| Formula | Symmetry | Theory | Remark | Photon energy at which absorption reaches 1 per μm [eV] |
|---|---|---|---|---|
| molybdenum oxytribromide | P2_1/c | r2SCAN+U+rVV10 with independent particles and r2SCAN+U+rVV10's gap, where absorption reaches 1 per μm | 0.44 eV above the gap | 1.60 |
| MgGe(BO3)2 | R-3 | r2SCAN with independent particles and HSE06's gap, where absorption reaches 1 per μm | by direct transitions alone, 0.15 eV above the indirect gap | 6.81 |
| MoSi2-type OsAl2 | - | r2SCAN with independent particles and HSE06's gap, where absorption reaches 1 per μm | by direct transitions alone, 1.20 eV above the indirect gap | 2.21 |
| YSc3O6 | P2_1/m | an independent-particle absorption spectrum (r2SCAN, shifted to HSE06's gap) | 0.76 eV above the gap | 5.03 |